Simulation summary

triclinic C15H17IO3 [P-1, no. 2] by r2SCAN+rVV10 -> hole effective mass at 8° from the b axis 5.2 m_0, hole effective mass m_h* at 13° from the (100) normal 8.0 m_0, hole eff. mass (14° from ab-plane normal) 22 m_0
rhombohedral AgLaSeS [R-3m, no. 166] by r2SCAN+rVV10 -> basal-plane hole effective mass 1.5 m_0, hole effective mass along the c axis 1.9 m_0
orthorhombic C8H16Br4S4Sn [Cmcm, no. 63] by r2SCAN+rVV10 -> hole effective mass along the b axis 4.6 m_0, hole effective mass along the c axis 6.5 m_0, effective hole mass parallel to a 11 m_0
double perovskite RuHoSr2O6 by r2SCAN meta-GGA -> hole effective mass along the b axis 2.2 m_0, effective hole mass parallel to a 2.5 m_0
trigonal Ra3Te2Se [P-3m1, no. 164] by r2SCAN+rVV10 -> basal-plane hole effective mass 0.87 m_0, hole effective mass along the c axis 1.2 m_0
monoclinic Ti2UO6 [C2/m, no. 12] by r2SCAN+U -> hole eff. mass (30° from ab-plane normal) 10 m_0, hole effective mass along the b axis 10 m_0, effective mass of holes at 30° to the a-axis 21 m_0
monoclinic C12H12Br4O2 [C2/c, no. 15] by r2SCAN+rVV10 -> hole effective mass along the c axis 3.1 m_0
orthorhombic TmTbS2Br2 [Pmm2, no. 25] by r2SCAN+rVV10 -> hole effective mass along the b axis 0.24 m_0, effective hole mass parallel to a 1.0 m_0, hole effective mass along the c axis 16 m_0
rhombohedral Ta4K2O11 [R-3c, no. 167] by r2SCAN meta-GGA -> basal-plane hole effective mass 2.3 m_0, hole effective mass along the c axis 5.1 m_0
C13H10BrN5O8 [P1] by r2SCAN+rVV10 -> effective mass of holes at 2° to the a-axis 1.5 m_0, hole effective mass at 2° from the normal to the ac plane 19 m_0
trigonal TlCsTeF6 [P3, no. 143] by r2SCAN meta-GGA -> basal-plane hole effective mass 1.8 m_0, hole effective mass along the c axis 3.3 m_0
BiAlSe3 [Ama2] by r2SCAN+rVV10 -> effective hole mass parallel to a 0.55 m_0, hole effective mass along the b axis 2.1 m_0, hole effective mass along the c axis 2.7 m_0
orthorhombic ZnHoCsSe3 [Cmcm, no. 63] by r2SCAN+rVV10 -> effective hole mass parallel to a 0.26 m_0, hole effective mass along the c axis 2.0 m_0, hole effective mass along the b axis 4.5 m_0
monoclinic AgCaSbTe3 [P21/m, no. 11] by r2SCAN+rVV10 -> hole effective mass along the b axis 0.34 m_0, effective hole mass parallel to a 2.7 m_0, m_h* (⊥ ab plane) 12 m_0
rhombohedral ZrSc3Cs3S8 [R-3m, no. 166] by r2SCAN+rVV10 -> basal-plane hole effective mass 0.50 m_0, hole effective mass along the c axis 21 m_0
tetragonal VRb2Br4 [I4/mmm, no. 139] by r2SCAN+U+rVV10 -> basal-plane hole effective mass 5.2 m_0, hole effective mass along the c axis 47 m_0
monoclinic TcBa2F8 [C2/m, no. 12] by r2SCAN meta-GGA -> hole effective mass at 4° from the c axis 12 m_0
monoclinic AmCr4La3O12 [Pm, no. 6] by r2SCAN+U -> hole effective mass along the b axis 13 m_0, m_h* at 9° from [10−1] 32 m_0
tetragonal Sr8P5Cl [I-4, no. 82] by r2SCAN+rVV10 -> basal-plane hole effective mass 0.91 m_0, hole effective mass along the c axis 1.2 m_0
triclinic K2BrCl8 [P-1, no. 2] by r2SCAN+rVV10 -> effective mass of holes at 10° to the a-axis 2.0 m_0, m_h* at 10° from [1−11] 5.8 m_0, m_h* at 5° from [011] 27 m_0
YI2 [R3m] by r2SCAN+rVV10 -> basal-plane hole effective mass 2.9 m_0, hole effective mass along the c axis 2.9 m_0
trigonal CdNaRbSe2 [P3m1, no. 156] by r2SCAN+rVV10 -> basal-plane hole effective mass 1.7 m_0, hole effective mass along the c axis 5.6 m_0
orthorhombic AgNa2KCl4 [Cmcm, no. 63] by r2SCAN+rVV10 -> effective hole mass parallel to a 1.3 m_0, hole effective mass along the c axis 8.6 m_0
C8H15NO6 [P21] by r2SCAN+rVV10 -> hole effective mass along [101] 1.8 m_0, hole effective mass along the b axis 36 m_0, m_h* at 25° from [10−1] 42 m_0